Q: What does r2SCAN give for Ge1 Sc3 Se2 [Immm, No. 71]?
A: The volume is 21 Å³ per atom.

Q: What does r2SCAN give for TaMoNi6 [Pmm2]?
A: The volume is 12 Å³ per atom.

Task: estimate the r2SCAN result for Al1 Ni8 Si2 [Immm, No. 71].
Answer: volume 11 Å³ per atom

Task: estimate the r2SCAN result for Cu1 Ge1 Zr1 [Pnma, No. 62].
Answer: volume 16 Å³ per atom

Task: estimate the r²SCAN+rVV10 result for InSiSe3 [P-31m].
Answer: volume 25 Å³ per atom

Q: What does r²SCAN+rVV10 give for Ca1 Ge1 Te2 [Pm, No. 6]?
A: The volume is 31 Å³ per atom.

Q: What does r²SCAN+rVV10 give for Al2SiTe [Pna21]?
A: The volume is 26 Å³ per atom.

Q: What does r2SCAN give for La1 Nb1 Si3 [P63/mmc, No. 194]?
A: The volume is 20 Å³ per atom.